DFT results

When a neutral Pd vacancy (next to 6 Pd and 6 Pt) in Pt4Pd3 (Immm) (35-atom cell) is calculated with DFT-r2SCAN, the mean outward shift of the defect site's first shell of neighbours is -0.052 Å and the largest shift of a host atom is 0.099 Å.